First-principles data

## α-PbO2-type SnO2 (space group Pbcn), -2.25% uniaxial strain along [100]
PBEsol results
static relative permittivity: 12.8
experiment: unstrained SnO2 (P42/mnm): static permittivity = 9 (ceramic)

## Cs2AuF4 (space group I4/mmm), +2.4% biaxial strain in the (001) plane, other dimensions held
LDA results
calculated VBM–CBM gap: 0.00 eV

## monoclinic TiZr2SSe5 (space group Cm), at p = 4 GPa
LDA results
atomic volume: 20.4 Å³ per atom

## monoclinic CSi7 (space group Pm)
GFN1-xTB (tight binding) results
atomic volume: 18.9 Å³ per atom

## rhombohedral CoMgO3 (space group R-3)
SevenNet-0 (machine-learned potential) results
bulk modulus B_0: 120 GPa

## PbZn2SeTe2 (space group Imm2)
PBEsol results
heat of formation: -0.32 eV/atom

## VGeSi (space group I4mm)
LDA results
atomic volume: 13.1 Å³ per atom

## L11 CuPt, ε_biax = +1% in the (0001) plane, all other strains zero
PBEsol results
remark: doubtful
D(E) averaged from about 0.2 eV below to about 0.2 eV above E_F: 0.441 states/eV per atom